First-principles data

| crystal | space group | case | method | remark | calculated band gap [eV] | experiment |
|---|---|---|---|---|---|---|
| rock-salt BrNa | - | - | AM05 | - | 4.1 | band gap 7.7 eV (single crystal) |
| Co$_9$Mg$_5$P$_7$ | P$\bar{6}$ | - | PBEsol | - | 0.0 | - |
| Li2HfMoO6 | C2 | -2.4% biaxial strain in the (010) plane, other dimensions held | PBE | - | 2.6 | - |
| O$_7$ScSi$_2$Y | C2 | on the lattice of ScInSi2O7 | PBEsol | - | 4.8 | - |
| La$_4$O$_9$Y$_2$ | R3 | +0.5% biaxial strain in the (0001) plane | PBEsol | - | 3.9 | - |
| Ge$_2$PbSe$_4$Sn | Pm | +0.75% biaxial strain in the (001) plane | HSE03 | - | 0.9 | - |
| O$_4$TiV | R$\bar{3}$m | - | BLYP | - | 0.0 | - |
| rock-salt InN | Fm-3m | - | HSE06 | - | 1.0 | InN (wurtzite, P63mc): band gap 0.69 eV (0 K) |
| F$_3$HgNi | Pm$\bar{3}$m | spins alternating (111) planes | PBEsol | - | 0.0 | - |
| CsCl-type MgY | - | - | AM05 | - | 0.0 | - |
| Al$_6$As$_6$GaSb | R3m | -1.5% biaxial strain in the (0001) plane | PBEsol | - | 0.2 | - |
| CuO$_2$Sn | P4mm | -1% biaxial strain in the (001) plane | optB88-vdW | - | 0.0 | - |
| GaO$_6$Pb$_2$Sb | P4/mmm | - | PBE | - | 0.5 | - |
| alpha-SeSn | Pnma | +1.5% uniaxial strain along [100], other dimensions held | rev-vdW-DF2 | doubtful: the k-points may have missed a band edge, or a crossing of bands | 0.6 | unstrained SeSn (orthorhombic, Pnma): band gap 0.9 eV |
| Sc2O2S | P63/mmc | +1.5% uniaxial strain along [1-100] | PBEsol | - | 1.9 | - |
| C$_5$Si$_4$Sn | P3m1 | - | r2SCAN | - | 0.9 | - |
| NbO2 | - | sheet, +1.6% uniaxial strain along a shortest lattice vector | PBEsol | - | 0.0 | - |
| GeO$_2$Pb | Cm | - | GLLB-SC | - | 2.8 | - |
| B2 CoAl | Pm-3m | +2% biaxial strain in the (001) plane, other dimensions held | PBEsol | - | 0.0 | unstrained CoAl (Pm-3m): band gap 0 eV (metallic, no gap) |
| orthorhombic N$_2$SiZn | - | - | PBE0@PBE | - | 5.4 | - |
| AsNb$_4$P$_3$ | Cm | +2% biaxial strain in the (001) plane | PBE | - | 0.0 | - |
| ScMg2TaS6 | Fm-3m | - | LDA | - | 0.0 | - |
| BaReO3 | P63/mmc | - | PBEsol | - | 0.0 | - |
| Se$_4$SnZr | - | two-dimensional crystal, +2.4% uniaxial strain in its plane, at right angles to a shortest lattice vector | LDA | - | 0.0 | - |